{"formula": "CsBiUO6", "sg": "Imma, orthorhombic", "xc": "HSE06 hybrid DFT", "magnetization M [μB/atom]": 0.0}
{"formula": "Pt2GeP2S", "sg": "P21, monoclinic", "xc": "HSE06 hybrid DFT", "magnetization M [μB/atom]": 0.0}
{"formula": "TaW2", "sg": "P-3m1, trigonal", "xc": "r2SCAN meta-GGA", "magnetization M [μB/atom]": 0.0}
{"formula": "Sc2Tc2C3", "sg": "C2/m, monoclinic", "xc": "r2SCAN meta-GGA", "magnetization M [μB/atom]": 0.0}
{"formula": "delafossite CuAlO2", "sg": "R-3m, rhombohedral", "xc": "r2SCAN+U", "magnetization M [μB/atom]": 0.0}
{"formula": "TaCu3Po4", "sg": "P-43m, cubic", "xc": "r2SCAN meta-GGA", "magnetization M [μB/atom]": 0.0}
{"formula": "Fe2Pd", "sg": "I4/mmm, tetragonal", "xc": "r2SCAN meta-GGA", "magnetization M [μB/atom]": 2.1}
{"formula": "Cr3CN2", "sg": "P-62m, hexagonal", "xc": "r2SCAN meta-GGA", "magnetization M [μB/atom]": 0.2}